Simulation summary

We ran optB88-vdW//rev-vdW-DF2 on the reaction Al(CH3CH(CH2)CH3)2* + TiI4* → Al(CH3CH(CH2)CH3)2I* + TiI3* on Al-terminated γ-TiAl(110) (remark: this method puts whole depositions too far uphill; an adsorbed state has a lower form, perhaps behind a barrier) and found that its reaction energy E$_{rxn}$, non-interacting separate adsorbates is -1.28 eV.
We ran optB88-vdW//r2SCAN+rVV10 on the reaction O-H* + CoCp2 → O-Co(C5H5)* + CpH (CoCp2 = bis(cyclopentadienyl)cobalt) on methylated amorphous SiO2 (a model of SiOCH), with 2.8 Si-CH3 and 1.4 OH per nm² (1.45 nm² cell) (remark: not checked against measurements; one patch of a glass that a learned potential made; the slab may have a lower form) and found that its reaction energy from the separated reactants to the adsorbed products is -0.65 eV and its ΔE$_{rxn}$ (separated reactants → separated products, surface annealed) is 0.87 eV.
When the surface dissociation step CH$_{3}$CH(CH$_{3}$)OH* + * → CH$_{3}$CH(CH$_{3}$)O* + H* on N/Ti-terminated TiN(100) is calculated with r2SCAN+rVV10//rev-vdW-DF2 (remark: not checked against measurements), the reaction energy E$_{rxn}$, non-interacting separate adsorbates is -0.47 eV.
We ran HSE06-D3(BJ)//r2SCAN+rVV10 with a CCSD(T) cluster correction on the etch step (*Si)2(*SiCl)Si• + IF5(g) → (*Si)2(*SiCl)SiF + IF4(g) (the dangling bond taking F from IF5) on Si(100)-(2×1), with one Cl on each dimer atom (1.18 nm² cell) (remark: not checked against measurements; its electronic state is in doubt) and found that its reaction energy from the separated reactants to the adsorbed products, before desorption is -1.96 eV and its product desorption energy is 0.33 eV.
When the reaction (EtCp)* → cyclo[C(CHCH3)CHCHCHCH]* + H* on Si-terminated CoSi2(111) is calculated with rev-vdW-DF2 (remark: not checked against measurements), the reaction energy E$_{rxn}$, non-interacting separate adsorbates is -0.06 eV.
When the reaction HiPr-amd* → iPr-amd* + H* on Ni-terminated δ-Ni2Si(100) (axes b < a < c) (HiPr-amd: N,N'-diisopropylacetamidine, iPr-amd: N,N'-diisopropylacetamidinate) is calculated with RPBE//rev-vdW-DF2 (remark: not checked against measurements), the reaction energy E$_{rxn}$, non-interacting separate adsorbates is 0.19 eV.
When the reaction cod* + O* → cyclo[CCH2CH2CHCHCH2CH2CH]* + OH* on Ir(211) (cod: 1,5-cyclooctadiene) is calculated with RPBE//rev-vdW-DF2 (remark: not checked against measurements), the reaction energy E$_{rxn}$, non-interacting separate adsorbates is -0.03 eV.
We ran RPBE//r2SCAN+rVV10 on the reaction H* + H* → H2(g) (recombinative desorption) at the two atoms of one dimer (Si-H and Si-H) on otherwise clean Si(001)-2×1 with one C atom occupying the closest equivalent top site that is not bonded to the site (2.36 nm² cell) (remark: not checked against measurements) and found that its reaction energy to the separated products is 1.73 eV, its pre-desorption reaction energy (to adsorbed products) is 1.74 eV and its desorption energy of the gaseous product is -0.01 eV.
We ran RPBE//rev-vdW-DF2 on SiH$_{2}$I* → SiHI* + H* on the Si/Ti-terminated C54-TiSi$_{2}$(131) surface (lattice parameters a < b < c) (remark: not checked against measurements) and found that its reaction energy E$_{rxn}$, non-interacting separate adsorbates is -0.21 eV.
We ran optB88-vdW//rev-vdW-DF2 on the reaction SiCl2OCH3* → CH3O* + SiCl2* on Si-terminated NbSi2(10-12) (remark: not checked against measurements) and found that its reaction energy E$_{rxn}$, non-interacting separate adsorbates is 0.15 eV.
We ran RPBE//rev-vdW-DF2 on CF$_{3}$CHO* → CF$_{3}$CO* + H* on Rh(211) (remark: not checked against measurements) and found that its reaction energy E$_{rxn}$, non-interacting separate adsorbates is -0.13 eV.
When the reaction O-[C4H12NSi]* + MoO2Cl2 → O-MoOCl2(O[C4H12NSi])* at a full inhibitor layer of bis(dimethylamino)dimethylsilane (bound by SiMe2(NMe2)2 + H* → SiC4H12N* + C2H7N; 2.0 per nm²) on OH- and NH-terminated β-Si$_{3}$N$_{4}$(0001) (6.0 OH/nm², 6.0 NH/nm²) (1.50 nm² cell) is calculated with HSE06-D3(BJ)//r2SCAN+rVV10 (remark: not checked against measurements; the slab has a lower form), the reaction energy from the separated reactants to the adsorbed products is -0.62 eV.
We ran r2SCAN+rVV10//rev-vdW-DF2 on the reaction WBr5* + Zn* → WBr4* + ZnBr* on W(110) (remark: this method puts whole depositions too far uphill) and found that its reaction energy E$_{rxn}$, non-interacting separate adsorbates is -0.65 eV.
When the surface reaction CCHCHCHCO* + O* ⟶ CCHCCHCO* + OH* on the Co(0001) slab is calculated with RPBE//rev-vdW-DF2 (remark: not checked against measurements), the reaction energy E$_{rxn}$, non-interacting separate adsorbates is 0.42 eV.
We ran r2SCAN on r2SCAN+rVV10 geometries on the reaction Si-O + H2O → Si-OH + H-O of one molecule with one Si-O bond in CaMgSi$_{2}$O$_{6}$ (amorphous) (at one 1.62 Å bond picked as typical, with the attacked Si bonded to 4 O, and the leaving O to 1 Si and 2 Ca at angles of 94° and 108° to the bond) (remark: the same calculation in r2SCAN+rVV10 missed its lab check on reaction energies; a learned potential made the glass; other bonds change too; the search is unsure in glasses with a metal) and found that its overall reaction energy from the free gas molecule and guest-free glass to the product (negative if downhill) is 0.01 eV.
When the etch step *AlF2 + *F → AlF3(g) (the Al is an adatom, and takes F from the terrace) on NiAl(110) surface carrying 9.7 F atoms per nm² on its terrace (0.92 nm² cell) is calculated with rev-vdW-DF2//r2SCAN+rVV10 (remark: not checked against measurements; other bonds change too), the reaction energy to the separated products is 0.60 eV, the energy change of the surface reaction up to the adsorbed products, without desorption is -1.27 eV, the product desorption energy is 1.88 eV and the E$_{des}$ of the product from its lowest-energy adsorbed state found is 1.63 eV.
We ran rev-vdW-DF2 on r2SCAN+rVV10 geometries on the reaction Si-CH3 + H2 → Si-H + CH4 of one molecule with one Si-CH3 bond in hydrogenated amorphous silicon carbide (SiC:H) with 42% H (modelled as Si40C44H60) (at one 1.88 Å bond picked as typical, with the attacked Si bonded to 4 C, and the leaving C to 3 H and 1 Si at angles of 106°, 108° and 120° to the bond) (remark: the same calculation in r2SCAN+rVV10 missed its lab check on reaction energies; the glass is a bond-switching model) and found that its reaction energy E$_{rxn}$ (w.r.t. the isolated molecule and bare glass, by-product outgassed, negative if downhill) is -0.23 eV.
When SiHCl$_{3}$* → SiCl$_{3}$* + H* on Mo(110) is calculated with optB88-vdW//rev-vdW-DF2 (remark: not checked against measurements), the reaction energy E$_{rxn}$, non-interacting separate adsorbates is -2.04 eV.
We ran PBE0-D3(BJ) on r2SCAN+rVV10 geometries on the reaction Si-O + H2O → Si-OH + H-O of one molecule with one Si-O bond in Al$_{2}$SiO$_{5}$ (amorphous) (mean over 3 typical bonds) (remark: the same calculation in r2SCAN+rVV10 missed its lab check on reaction energies; a learned potential made the glass; the search is unsure in glasses with a metal; at some sites the attacked bond doesn't fully break) and found that its overall reaction energy from the free gas molecule and guest-free glass to the product (negative if downhill) is 0.73 eV.
We ran ωB97M-V//r2SCAN+rVV10 on the etch step *Zn + *OH + HF(g) → *Zn-F + H2O(g) (HF turning OH into H2O) on hydroxylated wurtzite ZnO(0001), with 5.6 bridging OH per nm² (1.08 nm² cell) (remark: not checked against measurements; the polar slab has an unscreened field) and found that its ΔE$_{r}$ from isolated reactants to desorbed products is -0.41 eV and its lowest reaction energy found among the sites, separated reactants to separated products is -0.50 eV.
When the elementary step CH$_{2}$N* → CH$_{2}$* + N* on the Si-terminated (011) surface of MnP-type RhSi (axes b < a < c) is calculated with optB88-vdW//rev-vdW-DF2 (remark: not checked against measurements), the reaction energy E$_{rxn}$, non-interacting separate adsorbates is 0.91 eV.
When the reaction CH(CH3)2* → H* + C3H6(g) (β-hydride elimination; the group's β H atom goes to a surface Ge atom that is two bonds from its site) at the two atoms of one dimer (Ge-CH(CH3)2 and Ge-H) on otherwise clean Si(001)-2×1, with its top layer of Ge (2.36 nm² cell) is calculated with HSE06-D3(BJ)//r2SCAN+rVV10 (remark: not checked against measurements; a state with two lone dangling bonds may have a lower, spin-polarized form), the reaction energy to the separated products is 2.04 eV, the reaction energy (to the adsorbed products, before desorption) is 1.16 eV and the desorption energy of the gas-phase product is 0.88 eV.
When the surface reaction Ru(C$_{2}$H$_{5}$)* + O* ⟶ Ru(C$_{2}$H$_{4}$)* + OH* on the Ru(10$\bar{1}$1) slab is calculated with RPBE//rev-vdW-DF2 (remark: this method puts whole depositions too far uphill), the reaction energy E$_{rxn}$, non-interacting separate adsorbates is 0.50 eV.
We ran optB88-vdW//rev-vdW-DF2 on SiHOC(CH$_{3}$)(CHC(CH$_{3}$)(O))* → SiOC(CH$_{3}$)(CHC(CH$_{3}$)(O))* + H* on Si-terminated NiSi$_{2}$(111) (remark: not checked against measurements) and found that its reaction energy E$_{rxn}$, non-interacting separate adsorbates is 0.13 eV.